Formula  Space group  Case  Method  Remark  Result
(101)-oriented Sc3PdGa2 surface  P4/mmm  12.6 Å film  r2SCAN  -  N(E) within ~0.2 eV of E_F 0.618 states/eV per atom
Hf3Nb2C3N2  -  slab cut parallel to the (110) plane, about 9 Å thick (on the ordered crystal's own axes), with Ge for the outermost C  r2SCAN  -  N(E) within ~0.2 eV of E_F 0.388 states/eV per atom
(110)-oriented Zr2MoRh surface  Fm-3m  4.6 Å film  PBEsol  doubtful: the average over energy may be far from the value at the Fermi level itself, and can even change the other way  N(E) within ~0.2 eV of E_F 1.028 states/eV per atom
VPd3  -  slab cut parallel to the (111) plane, about 11 Å thick, with Zn for the outermost Pd  HSE06  -  N(E) within ~0.2 eV of E_F 0.449 states/eV per atom; spin polarization around the Fermi energy 24.10 %; largest atomic spin magnetic moment 2.712 Bohr magnetons
(100)-oriented HfCoGe surface  Pnma  9.6 Å film  r2SCAN  -  N(E) within ~0.2 eV of E_F 0.551 states/eV per atom
SFRO (Sr2FeReO6)  I4/m  -  r2SCAN+rVV10  doubtful  N(E) within ~0.2 eV of E_F 0.247 states/eV per atom; spin polarization around the Fermi energy -100 %; largest atomic spin magnetic moment 3.852 Bohr magnetons
(101)-oriented WRu3Si2 surface  P4/mmm  11.0 Å film  MS1  -  N(E) within ~0.2 eV of E_F 0.515 states/eV per atom
Y3ZnGa3Ge2  P-62m  -  r2SCAN+SOC  -  N(E) within ~0.2 eV of E_F 0.299 states/eV per atom
rhombohedral Ni3Se2  R32  (10-10) surface, 8.6 Å film  HSEsol  -  N(E) within ~0.2 eV of E_F 0.284 states/eV per atom
(101)-oriented Pt2Ni3Al5 surface  P4/mmm  8.7 Å film  r2SCAN  -  N(E) within ~0.2 eV of E_F 0.424 states/eV per atom
(001)-oriented Pd3Ag2Sn surface  P2/m  20.8 Å film  rev-vdW-DF2  -  N(E) within ~0.2 eV of E_F 0.338 states/eV per atom
(110)-oriented TaIr surface  P4/mmm  4.0 Å film  mBEEF  -  N(E) within ~0.2 eV of E_F 1.060 states/eV per atom